Si (silicon), Mn_{i}-Ga_{Si}, total magnetic moment 5 μB for q = +1 and 4 μB for q = 0; DD-r2SCAN (remark: such values missed their lab check); E_rel (q = +1, from the q = 0 geometry): 0.08 eV; Huang–Rhys factor for lattice relaxation after the charge-state change 0 → +1, evaluated in charge state +1: 3.3; energy of the effective phonon mode at charge +1, 1D configuration coordinate for the +1/0 transition: 24 meV; E_rel (q = 0, from the q = +1 geometry): 0.07 eV; Huang–Rhys factor for lattice relaxation after the charge-state change +1 → 0, evaluated in charge state 0: 3.0; energy of the effective phonon mode at charge 0, 1D configuration coordinate for the +1/0 transition: 24 meV
Ga-Zn-O in the amorphous phase (Ga:Zn at. ratio 5:1), O atom (bonded to 2 Ga and 1 Zn; 3.30 Å from the defect) at interstitial H (charge -1; as a hydroxyl; nearest metals Ga at 2.4 Å, Ga at 2.6 Å, Zn at 2.7 Å, Ga at 3.0 Å and Ga at 3.2 Å); LAK on r2SCAN geometries (remark: such values missed their lab check; a learned potential made the glass; metals trap two of the electrons; includes a lasting rearrangement of the glass); ¹⁷O quadrupolar coupling constant C_Q: 5.04 MHz
RhCl3 + PH3 → Rh(PH2)Cl2 + HCl (gas-phase protonolysis); CCSD(T)//ωB97X-D3(BJ) (remark: the same calculation in ωB97M-V missed its lab check on activation energies; a ground state's spin is unsure; its basis overbinds saddles with such heavy atoms, so the barrier is probably too low); ΔH‡(298 K) relative to separated reactants on the triplet surface: -58.9 kJ/mol
ZnO (zinc oxide), Sb_{Zn}, total magnetic moment 1 μB for q = +2 and 0 μB for q = +1; HSE06 + one-dimensional multiphonon theory (remark: one charge is never the lowest (negative U); such values missed their lab check badly, and real capture can be far faster); hole trapping cross-section at 300 K, direct multiphonon mechanism, trap charge +1 before capture: 3.4e-20 cm²; hole trapping cross-section at 150 K, direct multiphonon mechanism, trap charge +1 before capture: 2.4e-21 cm²; hole trapping cross-section at 450 K, direct multiphonon mechanism, trap charge +1 before capture: 1.3e-19 cm²; direct multiphonon hole capture coefficient at 300 K for the defect in charge state +1: 3.1e-13 cm³/s; apparent activation energy Eσ for hole capture at charge +1, from the cross-section near 300 K: 0.09 eV
gas-phase ligand exchange Rh(C2H4)2(acac) + SiH2Cl2 → Rh(C2H4)2Cl + SiH2ClOC(CH3)(CHC(CH3)(O)), acac: acetylacetonate; transition-state theory with Eckart tunneling on PW6B95-D3(BJ)//ωB97X-D3(BJ) (remark: not checked against measurements); log10(k∞/cm³ molecule⁻¹ s⁻¹) at 100 °C: -23.9; log10(k∞/cm³ molecule⁻¹ s⁻¹) at 200 °C: -22.1; log10(k∞/cm³ molecule⁻¹ s⁻¹) at 300 °C: -20.9; log10(k∞/cm³ molecule⁻¹ s⁻¹) at 400 °C: -20.0
C [Fd-3m], interstitial F, charge -1, no free-carrier scattering, 1e20 defects/cm³; PBEsol (partly with r2SCAN force constants) + T-matrix and Boltzmann transport (remark: the same calculation in r2SCAN missed its lab check on dopants that give free carriers; may not be converged in the phonon mesh; from a small supercell, whose images affect the defect strongly; rough, as an atom is too loosely held to be harmonic); decrease in the lattice contribution to the thermal conductivity at 300 K: 64 %; Δ(1/κ) at 300 K: 0.77 m K/kW
amorphous In-Zn oxide (In:Zn = 2:1), O atom (bonded to 3 In and 1 Zn; 3.51 Å from the defect) (the lower in shift of 2 such) at an O vacancy holding one H (charge -1; as H on metal; the missing O was bonded to 3 In; nearest metals In at 1.8 Å, In at 2.1 Å, In at 2.7 Å, In at 3.5 Å and In at 3.6 Å); DFT-r2SCAN (remark: not checked against measurements; a learned potential made the glass; it may ionize in a larger cell; metals trap two of the electrons, and in HSE06 such forms are almost never as stable as charge +1; without the cell's charged background, about 0.2 eV higher per unit of positive charge; with the core hole its sign may differ); initial-state O 1s core-level binding energy shift relative to the O average in the defect-free film: -0.31 eV; defect-induced initial-state shift in the O 1s binding energy of the same atom: -0.05 eV
bare α-Al2O3(1-102), ordered monolayer of the amine C4H11N (R-NH2 → RNH2*, R = butyl), 4.11 molecules per nm², 1 per cell; rev-vdW-DF2 (remark: not checked against measurements); reaction energy per molecule relative to the uncoated surface and gas-phase molecules (negative = favorable): -1.98 eV; reaction energy per unit area relative to the uncoated surface and gas-phase molecules (negative = favorable): -8.1 eV/nm²
reaction Ni(Me-amd)* → Ni* + Me-amd* on Al-terminated Ni2Al3(10-11), Me-amd: N,N'-dimethylacetamidinate; rev-vdW-DF2 (remark: this method puts whole depositions too far uphill); reaction energy with each species adsorbed separately: -0.24 eV
the reaction CH3CH2OH* → CH3CH2O* + H* on Ir(111) precovered with 7.8 Cl per nm², 1.03 nm² cell; rev-vdW-DF2 (remark: the layer rearranges into a higher form than its reference, and a lower one may exist; the search may have missed a lower arrangement of the layer); O-H bond length in the transition state (breaking bond): 1.60 Å; absolute value of the transition-state imaginary frequency, frozen slab: 222 cm^-1; transition-state net Bader charge of the adsorbate: -0.14 e; zero-point energy correction to the forward activation energy: -0.17 eV
gaseous In(CH2SiMe3)Cl2, name: dichloro(trimethylsilylmethyl)indium; binary-encounter-Bethe (BEB) theory on G0W0 levels//ωB97X-D3(BJ) (remark: not checked against measurements); Maxwellian electron-impact ionization rate coefficient at Te = 2 eV: 5.4e-16 m³/s; Maxwellian electron-impact ionization rate coefficient at Te = 3 eV: 5e-15 m³/s; Maxwellian electron-impact ionization rate coefficient at Te = 5 eV: 3.5e-14 m³/s; Maxwellian electron-impact ionization rate coefficient at Te = 10 eV: 1.9e-13 m³/s
dissociation of adsorbed IrCl(CO)3 into adsorbed Ir(CO)3 and adsorbed Cl on the Si-terminated (011) surface of IrSi (b < a < c setting) precovered with 7.6 Si per nm², cell cross-section 1.57 nm^2; r2SCAN+rVV10//rev-vdW-DF2 (remark: the same calculation in rev-vdW-DF2 missed its lab check on clean surfaces' barriers; no saddle, as the path falls straight to the products); energy of the highest point on the proposed path relative to the gas-phase reactant: -3.38 eV